| Compound | System | Method | Shortest bond from adsorbate O to surface Cu [Å] |
|---|---|---|---|
| benzaldehyde adsorbed on bare Cu(111) | coverage 1.14 per nm², intact | rev-vdW-DF2 | 2.20 |